Calculated properties

Formula, Symmetry, Case, Method, Remark, Result
Ni2IrSe4, Imma, -, r2SCAN + spin-orbit coupling, -, "orbital moments (spins along a, Ir) 0.020 μB; orbital moments (spins along c, Ir) 0.014 μB"
pyrite-type platinum diphosphide, -, V_P defect, DD-RSH-CAM, -, transition level above valence band (+1/0) 0.30 eV; transition level below conduction band (+1/0) 1.09 eV; transition level above valence band (0/-1) 0.60 eV; transition level below conduction band (0/-1) 0.79 eV; transition level above valence band (-1/-2) 0.90 eV; transition level below conduction band (-1/-2) 0.48 eV
PbTi2O6, C2/m, "Cl on O's site, site 4i at 0.35 0 0.89, in equilibrium with the phases into which the crystal would decompose", r2SCAN with HSE06 band edges, further charges may be stable, formation energy with Fermi level in mid gap 0.85 eV
tetragonal germania, -, "Cl_O defect, in the growth that favours it most", r2SCAN with HSE06 band edges, further charges may be stable, formation energy with Fermi level at valence band top (charge +1) 1.06 eV
Y2PtGeSi, C2/m, -, DFT (r2SCAN), -, field gradient Vzz (Pt) 23.1 ×10²¹ V/m²; field gradient's asymmetry (Pt) 0.61
Cu5Au2Zn5, C2/m, 197Au Mössbauer effect, DFT (r2SCAN), -, quadrupole splitting (Au) 1.05 mm/s; field gradient Vzz (Au) 9.61 ×10²¹ V/m²; field gradient's asymmetry (Au) 0.45
Fe3InSnS2, R-3m, -, r2SCAN + spin-orbit coupling, -, "orbital moments (spins along a, S) -0.002 μB"
Sr2VWO6, C2/m, -, r2SCAN+U shifted to the HSE06 gap, -, refractive index at 589 nm (perpendicular to the ab plane) 1.85; refractive index at 589 nm (along b) 2.96; refractive index at 589 nm (along a) 3.37
rhombohedral GeSb2Te4(0001) on monoclinic ZrSe3(001), -, -, r2SCAN+rVV10 with HSE06 band edges, this method missed its lab check, conduction offset (film less substrate) 0.11 eV
Bi2Ge3Se6, R3m, holes in the valence band, HSE06 + spin-orbit coupling, -, highest power factor over relaxation time (300 K) 0.13 ×10¹⁰ W/(m K² s); highest power factor over relaxation time (600 K) 0.18 ×10¹⁰ W/(m K² s); highest power factor over relaxation time (900 K) 0.41 ×10¹⁰ W/(m K² s)
HfIrZn, Cmcm, 193Ir Mössbauer effect, DFT (r2SCAN), -, quadrupole splitting (Ir) -0.24 mm/s; field gradient Vzz (Ir) -1.48 ×10²¹ V/m²; field gradient's asymmetry (Ir) 0.48
Mg2AuSn, P4/mmm, -, DFT (r2SCAN), -, field gradient Vzz (Au) 9.68 ×10²¹ V/m²; field gradient's asymmetry (Au) 0.00